With r2SCAN, we obtain for cesium lead iodide (CsPbI3) (Cmcm) (under biaxial strain of +0.8% in the (001) plane) a longest Cs–X distance (X = first-shell neighbor) of 4.053 angstrom and a strain perpendicular to the (001) plane of -0.565 %.